Calculated properties

Lu2MgS4 thiospinel by r²SCAN -> net magnetization 0.0 μB per atom
SiO2 (C2/m) by r2SCAN+rVV10 -> ρ_calc 2.42 g cm⁻³, cohesive energy per atom 6.52 eV atom⁻¹; vs experiment: SiO2 (amorphous, fused quartz glass): density 2.2 g/cm³ (293 K); SiO2 (α): cohesive energy 1851 kJ/mol (0 K, from formation enthalpies)
HgBe4S5 (I-4), (210) surface by r2SCAN+rVV10 -> surface energy σ 0.7 J/m2
ordered Hg0.25Cd0.75Te0.25Se0.75 (R3m) by r2SCAN+rVV10 -> hydrogenic donor ionization energy ED 4.0 meV, donor Bohr radius 129.2 Å, static dielectric constant for point-charge screening 13.8
Y2Zr2O7 (Fd-3m) by GGA-PBEsol -> net magnetization 0.0 μB per atom
AcWN3 (R3c) by r2SCAN+rVV10 -> net magnetization 0.0 μB per atom
Mg2Cu3Ga(02-21) (R-3m) by r²SCAN -> electron work function 4.1 eV
FeCuAl2 (Fm-3m) by r²SCAN -> E_f -0.2 eV atom⁻¹
Pd2PtSe (Cmcm) by r²SCAN -> net magnetization 0.0 μB per atom
SnO(SO4) (Pnna), (211) slab by r²SCAN -> surface energy σ 0.8 J/m2
Si5O4Se6 (I-4) by r²SCAN -> rigidity modulus 13 GPa, tensile modulus 27 GPa
BiAl(AsO3)(BO3) (P1) by r²SCAN -> net magnetization 0.0 μB per atom
CsPb2BiSe2S2 (R-3m) by r2SCAN+rVV10 -> rigidity modulus 23 GPa, tensile modulus 58 GPa
Ti2Nb5Ga3Al20 (Cmmm) by r²SCAN -> ρ_calc 4.61 g cm⁻³, formation energy ΔEcp relative to the most competing phases 23 meV/atom, cohesive energy per atom 4.48 eV atom⁻¹, N(EF) 0.15 per eV per atom
NaGaO2 (Pnma) by r2SCAN+rVV10 -> rigidity modulus 41 GPa, tensile modulus 106 GPa
Sc6Re6Ga17 (Fm-3m) by a learned potential, on a structure that the potential relaxed and DFT didn't -> equilibrium volume V0 from ML force field relaxation only (no DFT relaxation) 17.00 Å3/atom, MLIP formation energy (MLIP-relaxed structure, no DFT relaxation) -0.338 eV atom⁻¹, MLIP energy above competing phases (MLIP-relaxed structure, no DFT relaxation) 86 meV/atom